Calculated properties

According to HSE06, Ba6Bi2O11 (space group P1) has a calculated band gap of 2.9 eV.